Calculated properties

## gaseous Bi(vinyl)3⁺, doublet, cation of: trivinylbismuth
ωB97X-D3(BJ) results
Hirshfeld partial charge on bismuth: 0.66 e
least positive Hirshfeld charge on one vinyl ligand: 0.10 e
most positive Hirshfeld charge on one vinyl ligand: 0.12 e
unpaired spin population on bismuth from Hirshfeld analysis: 0.54
lowest Hirshfeld spin population on one vinyl ligand: 0.14
highest Hirshfeld spin population on one vinyl ligand: 0.15

## gaseous Bi(vinyl)2⁻, singlet, anion of: divinylbismuth
ωB97X-D3(BJ) results
Hirshfeld partial charge on bismuth: -0.25 e
Hirshfeld charge on each vinyl ligand: -0.38 e

## gaseous BiCl3, name: bismuth trichloride
ωB97X-D3(BJ) results
Hirshfeld partial charge on bismuth: 0.62 e
Hirshfeld partial charge on each chlorine atom: -0.21 e

## gaseous BiOCl, name: chlorooxobismuth
ωB97X-D3(BJ) results
Hirshfeld partial charge on bismuth: 0.68 e
Hirshfeld partial charge on oxygen: -0.44 e
Hirshfeld partial charge on chlorine: -0.24 e